r²SCAN predicts that a regular Ge-Ge bond + H near the GeO$_{2}$/Ge(001) interface (model 2) (Ge side of interface 1, d = 0.0 Å) (remark: one site in one model; the passivant doesn't stay bonded at the defect; not checked against measurements) has a binding energy (positive = bound) relative to interstitial H located 8.6 Å into the Ge, with the Fermi level at the Ge valence band maximum of 1.57 eV, a hydrogen binding energy relative to its interstitial position 8.6 Å into the germanium (Fermi energy at the centre of the Ge band gap, positive if favourable) of 1.57 eV and a binding energy relative to interstitial H at a depth of 8.6 Å in the Ge (positive if bound) with the Fermi level at the Ge conduction band minimum of 1.39 eV.